Simulation summary

1. AlB4N5 (space group I-4), +3% biaxial strain in the (001) plane: GFN1-xTB (tight binding) volume 7.2 Å³ per atom